With PBEsol, we obtain for AgMn4O8 (R-3m, #166) a total magnetic moment per atom of 0.85 Bohr magnetons per atom. Calculations on a sheet of SnS2 (+4% biaxial strain in its plane) with PBE yield a CBM depth below vacuum of 5.41 eV. With LDA, we obtain for MnFe3Co2Ni2 (Fmmm, #69) ((001) plane strained biaxially by -1%) an average DOS within approximately ±0.2 eV of the Fermi level of 1.170 states/eV per atom, a spin polarization near EF of -64.65 % and a maximum site-projected spin moment of 3.054 μ_B. Calculations on LaOH (Fddd, #70) (under 6 GPa) with PBE yield a hole effective mass mh* harmonically averaged over directions of 1.152 m_0.